Task: estimate the r²SCAN+rVV10 result for ordered K2Te0.5Se0.5 [P4/mmm].
Answer: mean surface energy of the equilibrium shape 0.21 J/m², share of the equilibrium shape on its main form of face 100 %, flatness of the equilibrium shape 1, elongation of the equilibrium shape 1.01, sphericity of the equilibrium shape 0.85 and formation energy of a 5 nm particle -1.163 eV per atom

Task: estimate the r²SCAN+rVV10 result for Cl36GdLiPb4Th6 [P3].
Answer: density 4.20 g/cm³, energy above competing phases 81 meV/atom and cohesive energy 4.38 eV/atom